Computed values

crystal  case  theory  remark  result
Si0.5Ge0.5(100)-(2×1) with Cl-capped dimers (one Cl per dimer atom) and adsorbed HCl  non-dissociative adsorption, θ = 0.82 nm⁻²  RPBE-D3//r2SCAN+rVV10  not checked against measurements; one random arrangement of the alloy  Ead (negative values indicate attraction to the surface) -0.15 eV
SiCl4/β-Ga2O3(010) adsorption system, bare surface  non-dissociative adsorption, θ = 0.73 nm⁻²  HSE06-D3//r2SCAN+rVV10  not checked against measurements; the surface is metastable, as it has a lower form; at best metastable, as a reacted form is lower in r2SCAN+rVV10  Ead (negative values indicate attraction to the surface) -2.28 eV
Cu(hfac)2 adsorbed on Al-terminated θ-CuAl2(001)  hfac: hexafluoroacetylacetonate  r2SCAN+rVV10//rev-vdW-DF2  the same calculation in rev-vdW-DF2 missed its lab check  adsorption energy, with more negative values meaning stronger binding -6.50 eV; reaction energy of formation from solid copper and the gases H2O, CH4, HF and H2 15.41 eV
ZrCp(NMe2)3 adsorbed on bare Cu(111)  non-dissociative adsorption, θ = 0.67 nm⁻²  r2SCAN+rVV10  this method missed its lab check  Ead (negative values indicate attraction to the surface) -1.74 eV
AsH3(ads) on clean Ir(111)  non-dissociative adsorption, θ = 0.98 nm⁻²  vdW-DF2  the same calculation in r2SCAN+rVV10 missed its lab check; at best metastable, as a reacted form is lower in r2SCAN+rVV10  Ead (negative values indicate attraction to the surface) -0.85 eV
CH3C(CH2)CH3 on Al-terminated Al3Ti(110)  -  rev-vdW-DF2  this method missed its lab check  adsorption energy, with more negative values meaning stronger binding -0.53 eV; formation energy ΔEf with respect to gaseous CH4 and H2 2.77 eV
HBr on the (101) surface of α-cristobalite SiO2 carrying 4.9 F atoms per nm²  non-dissociative adsorption, θ = 0.61 nm⁻²  HSE06-D3//r2SCAN+rVV10  not checked against measurements  Ead (negative values indicate attraction to the surface) -0.25 eV
CH3OH on Ni-terminated δ-Ni2Si(100), axes b < a < c  -  rev-vdW-DF2  this method missed its lab check  adsorption energy, with more negative values meaning stronger binding -0.84 eV; E_form (ref. CH4(g), H2O(g), H2(g)) 0.34 eV
AlMe3 adsorbed on aminated monoclinic HfO2(001), with 3.8 bridging NH2 and 3.8 bridging OH per nm²  non-dissociative adsorption, θ = 0.95 nm⁻²  RPA+rSE@PBEsol//r2SCAN+rVV10  not checked against measurements; counts from the monomer, though the vapour can be largely dimers; the surface is metastable, as it has a lower form  Ead (negative values indicate attraction to the surface) -1.54 eV
H2/anatase-TiO2(101), clean surface  non-dissociative adsorption, θ = 0.86 nm⁻²  HSE06-D3//r2SCAN+rVV10  -  Ead (negative values indicate attraction to the surface) -0.17 eV
TiCl4/GaN(10-10), clean surface  non-dissociative adsorption, θ = 1.01 nm⁻²  RPA+rSE@PBEsol//r2SCAN+rVV10  not checked against measurements; partly dissociated, with a bond stretched by over 18%  Ead (negative values indicate attraction to the surface) -3.70 eV
dicobalt hexacarbonyl tert-butylacetylene adsorbed on Si(111), with one H on each top Si atom  non-dissociative adsorption, θ = 0.87 nm⁻²  r2SCAN+rVV10  not checked against measurements  Ead (negative values indicate attraction to the surface) -0.65 eV
CH3CN adsorbed on Al/Ni-terminated NiAl(110)  -  r2SCAN+rVV10//rev-vdW-DF2  the same calculation in rev-vdW-DF2 missed its lab check  adsorption energy, with more negative values meaning stronger binding -1.38 eV; E_form (ref. CH4(g), NH3(g), H2(g)) 2.45 eV
HCOOH on the (10-11) surface of ruthenium  -  optB88-vdW//rev-vdW-DF2  the same calculation in rev-vdW-DF2 missed its lab check  adsorption energy, with more negative values meaning stronger binding -1.06 eV; E_form (ref. H2O(g), CH4(g), H2(g)) 0.84 eV
Ta(NtBu)(NEt2)3 adsorbed on β-Si3N4(0001) with 6.0 NH2 and 6.0 NH per nm²  non-dissociative adsorption, θ = 0.67 nm⁻²  HSE06-D3//r2SCAN+rVV10  not checked against measurements  Ead (negative values indicate attraction to the surface) -1.05 eV
SiH2Cl2 adsorbed on Ni/Si-terminated NiSi(111) precovered with 0.6 iPr-dad per nm²  1.54 nm² cell, iPr-dad: 1,4-diisopropyl-1,4-diazabutadiene  optB88-vdW//rev-vdW-DF2  the same calculation in rev-vdW-DF2 missed its lab check on clean surfaces  adsorption energy, with more negative values meaning stronger binding -0.56 eV
CH3CCH/t-MoSi2(112) (Si-terminated)  -  RPBE//rev-vdW-DF2  the same calculation in rev-vdW-DF2 missed its lab check  adsorption energy, with more negative values meaning stronger binding -1.28 eV; formation energy ΔEf with respect to gaseous CH4 and H2 3.69 eV
CH3 adsorbed on hydroxylated monoclinic ZrO2(-111), with 4.5 bridging OH per nm²  coverage 0.75 per nm², intact  rev-vdW-DF2//r2SCAN+rVV10  not checked against measurements  Ead (negative values indicate attraction to the surface) -0.39 eV
BCl3 adsorbed on amorphous Al2O3 with 7.2 F per nm²  non-dissociative adsorption, θ = 0.90 nm⁻²  r2SCAN+rVV10  not checked against measurements; partly dissociated, with a bond stretched by over 18%; one small patch, and a learned potential made the glass; the surface is metastable, as it has a lower form; at best metastable, as a reacted form is lower in r2SCAN+rVV10; a bond of the surface opens  Ead (negative values indicate attraction to the surface) -1.53 eV
Si2H6 adsorbed on Cl-precovered Mo(110) with 8.9 Cl atoms per nm²  A = 1.12 nm²  optB88-vdW//rev-vdW-DF2  the same calculation in rev-vdW-DF2 missed its lab check on clean surfaces; an adsorbed state may be short-lived  adsorption energy, with more negative values meaning stronger binding -0.41 eV
CH3 adsorbed on Rh(111)  -  r2SCAN+rVV10//rev-vdW-DF2  the same calculation in rev-vdW-DF2 missed its lab check; the slab's lower magnetic state isn't used  adsorption energy, with more negative values meaning stronger binding -2.13 eV; formation energy ΔEf with respect to gaseous CH4 and H2 0.21 eV
SiMe3Cl adsorbed on fluorinated rutile SnO2(110), with 4.7 terminal F and 4.7 bridging F per nm²  non-dissociative adsorption, θ = 0.78 nm⁻²  r2SCAN+rVV10  not checked against measurements; depends on the slab's thickness  Ead (negative values indicate attraction to the surface) -0.52 eV
HNMe2 adsorbed on a free monolayer of h-BN  non-dissociative adsorption, θ = 0.74 nm⁻²  HSE06-D3//r2SCAN+rVV10  not checked against measurements  Ead (negative values indicate attraction to the surface) -0.32 eV
HBr/AlN(10-10), clean surface  non-dissociative adsorption, θ = 1.08 nm⁻²  HSE06-D3//r2SCAN+rVV10  not checked against measurements; at best metastable, as a reacted form is lower in r2SCAN+rVV10  Ead (negative values indicate attraction to the surface) -0.83 eV